ZnV2O4 (space group I41/amd), Co substituting for Zn, 1 in 4 by DFT (PBEsol) (remark: not the ground state) → N(E) within ~0.4 eV of EF 0.782 states/eV per atom, spin polarization near the Fermi level 45.67 %, total spin moment per cell 17.23 Bohr magnetons, largest on-site spin moment 2.179 Bohr magnetons
Na2BiSbTe4 (space group P2/m), substitutional lead on the antimony site, 1 out of 4 by r²SCAN+rVV10 → calculated largest spacing between adjacent energy levels near the Fermi level 1.236 eV, calculated energy gap between occupied and unoccupied states 0.000 eV
Mn6Cu5AuGa6 (space group P-62m), two solute atoms far from each other by HSEsol → N(E) within ~0.4 eV of EF 0.330 states/eV per atom, spin polarization near the Fermi level -52.46 %, total spin moment per cell 45.77 Bohr magnetons, largest on-site spin moment 4.002 Bohr magnetons
NaAgC2N2 (space group R-3m), substitutional gold on the silver site, 1 out of 4 by HSE06 hybrid DFT → calculated largest spacing between adjacent energy levels near the Fermi level 3.480 eV, calculated energy gap between occupied and unoccupied states 3.480 eV
Y3IrCuNiAl3 (space group P-6) by DFT-LDA (remark: doubtful: it includes the strain energy of another functional's geometry) → mixing enthalpy with respect to P-62m Y3IrNi2Al3 and P-62m Y3IrCu2Al3 -3.726 meV/atom
Heusler TiCo2Al, substitutional zirconium on the titanium site, 1 out of 8 by DFT-LDA (remark: doubtful: it includes the strain energy of another functional's geometry) → substitutional energy 0.60 eV
Ti2In2N (space group R-3m), (10-11) face, film thickness 10.8 Å by DFT (PBEsol) → N(E) within ~0.2 eV of EF 0.707 states/eV per atom
aluminum antimonide (AlSb) (space group P42/mnm) by r2SCAN meta-GGA → enthalpy of formation -0.19 eV atom⁻¹; vs observed: AlSb (F-43m): formation enthalpy = -50.4 kJ/mol (298 K)